Computed values

Formula  Symmetry  Functional  Remark  Enthalpy of mixing ΔH_mix from the I4/mmm end members CsCO and RbCO [meV per atom]
CsRbC2O2  Cmcm  vdW-DF-C09  doubtful: it includes the strain energy of another functional's geometry  6.851
C4 Cs1 O4 Rb3  Amm2, orthorhombic  vdW-DF-C09  doubtful: it includes the strain energy of another functional's geometry  6.796